We ran r²SCAN on a Zn atom (neighbours O at 1.89, 1.98, 1.99 and 2.14 Å; H at 1.71 Å; nearest metal Zn at 2.77 Å; 1.71 Å from the defect) at interstitial H (charge 0; as H on metal; nearest metals Zn at 1.7 Å, Zn at 1.7 Å, Zn at 2.4 Å, Ga at 3.0 Å and Ga at 3.3 Å) in amorphous Ga-Zn mixed oxide with a molar Ga-to-Zn ratio of 1:5 (remark: a learned potential made the glass; this form is never the stable one in HSE06) and found that its net s spin on the atom (in its PAW sphere) is -0.011 electrons, its net p spin on the atom (in its PAW sphere) is -0.011 electrons and its net d spin on the atom (in its PAW sphere) is 0.100 electrons.